Within GGA-PBE, Ru6PdNiSi4 (ruthenium palladium nickel silicide) in Pm, #6 (ε_biax = -0.75% in the (001) plane) is found to have a density of states within about 0.4 eV of the Fermi energy of 0.806 states/eV per atom, an E_strain of 1.385 meV atom⁻¹ and a mean biaxial stress (tension positive) of -2.169 GPa. ordered Ga0.75Al0.25N in Amm2, #38 (uniaxial strain ε = +1% along [010]) was studied in r²SCAN, where its hole conductivity effective mass (directional harmonic mean) equals 0.480 m_0, its E_strain equals 1.015 meV atom⁻¹ and its longitudinal stress in uniaxial tension (+) or compression (−) equals 2.931 GPa. Within MACE-MPA-0 (machine-learned potential), Li5ZrNAs2 in P4/mmm is found to have a G_VRH of 40.80 GPa, a VRH-averaged elastic modulus E of 101.0 GPa, an elastic constant C11 of 112.0 GPa, an elastic constant C12 of 29.09 GPa, an elastic constant C13 of 30.44 GPa and an elastic constant C33 of 191.2 GPa. intermetallic Au2Ag in P63/mmc, #194 (lattice fixed to that of Au2In) was studied in GGA-PBEsol, where its mean nearest-neighbor separation equals 2.777 angstrom and its Ag-site bond length averaged over the 11 nearest neighbours equals 2.950 angstrom. SnTi2O6 (tin titanium oxide) in C222, #21 was studied in GGA-PBE (remark: without LO-TO splitting), where its highest optical phonon frequency at Γ equals 937 cm^-1. Sn2Si2CGe3 in R3m, #160 (at 2 GPa) was studied in GGA-PBEsol, where its density of states within about 0.2 eV of the Fermi energy equals 0.255 states/eV per atom. MoWO5 (molybdenum tungsten oxide) in I4mm, #107 (lattice fixed to that of HfWO5) was studied in GGA-PBEsol, where its density of states within about 0.2 eV of the Fermi energy equals 0.443 states/eV per atom. Within PET-OMat-S (machine-learned potential), intermetallic MgMo4Al in C2/m, #12 ((001) plane strained biaxially by +2.4%, remaining dimensions unchanged) is found to have an E_strain of 17.61 meV atom⁻¹ and a mean biaxial stress (tension positive) of 6.862 GPa. SrAl2HfO6 (strontium aluminum hafnium oxide) in R32, #155 was studied in GGA-PBE (remark: without LO-TO splitting), where its highest optical phonon frequency at Γ equals 762 cm^-1. Within GGA-PBEsol, Ga2B3P5 in Imm2, #44 (remark: doubtful: the gap is so narrow that the bands may be inverted) is found to have an electron effective mass of 0.32 m_0. Within SevenNet-0 (machine-learned potential), BAl3As3Sb in Ima2, #46 is found to have a bulk elastic modulus of 70 GPa. Within GGA-PBEsol, ordered Mg0.375Zn0.625O in Pm, #6 (uniaxial strain ε = +1% along [001]) is found to have an electron effective mass of 0.24 m_0. ordered LiCl0.75Br0.25 in C2/m, #12 (ε_biax = -1.2% in the (010) plane) was studied in GGA-PBEsol (remark: doubtful), where its hole conductivity effective mass (directional harmonic mean) equals 1.072 m_0. Within PET-MAD-S 1.6 (machine-learned potential), NbMo3C2N2 in Pm, #6 is found to have a lowest ω_opt(Γ) (< 0 if imaginary) of 147.4 cm^-1. Within LDA, ZrTiN2 in R-3m is found to have a density of states within about 0.2 eV of the Fermi energy of 0.402 states/eV per atom and a ⟨v_F⟩ of 6.664 10⁵ m/s. Within GGA-PBE, Pb3ZrTi2O9 (lead zirconium titanium oxide) in Cmmm, #65 (at 6 GPa) is found to have a hole conductivity effective mass (directional harmonic mean) of 0.461 m_0.